| formula | space group | case | theory | result |
|---|---|---|---|---|
| O12S3Sb2 | P21/c | zirconium substitutional on antimony (Zr_Sb), 4e site at (0.12, 0.2, 0.44), most favorable growth conditions for the defect | r²SCAN with HSE06 band edges | formation energy with Fermi level in mid gap 1.29 eV |
| CuF6Ir | P-1 | (111)-oriented surface, a half layer of F termination above 2 F and CuIr, from the bulk band edges | DFT (r2SCAN) | ionization energy 7.42 eV |